(1-ethyl-1,4-cyclohexadiene)(ethylbenzene)ruthenium adsorbed on a full inhibitor layer of bis(dimethylamino)dimethylsilane (bound by SiMe2(NMe2)2 + H* → SiC4H12N* + C2H7N; 2.1 per nm²), less one molecule per cell, on OH-terminated amorphous SiO₂ (4.1 OH nm⁻²) (surface cell area 1.45 nm²) was studied in optB88-vdW//r2SCAN+rVV10 (remark: not checked against measurements; one patch of a glass that a learned potential made; the reference layer relaxed to a lower form; the slab has a lower form), where its non-dissociative adsorption energy (negative if bound) equals -1.42 eV.